First-principles data

TASK predicts that tetragonal PtS (platinum(II) sulfide) (space group #84) has a theoretical widest gap in the density of states around EF of 0.599 eV and a theoretical HOMO-LUMO gap of 0.599 eV. Experimentally, PtS (tetragonal, B17, P42/mmc) has a band gap of 0.64 eV (polycrystal, thermal gap, p-type).

HSE06 gives the Sb_Ca defect in tetragonal RbCaH2F (space group #123) (1 out of 6) a theoretical widest gap in the density of states around EF of 1.520 eV, a theoretical HOMO-LUMO gap of 1.329 eV, a total spin magnetic moment of the cell of 1 μ_B and a largest single-site spin moment (m_max) of 0.366 μ_B.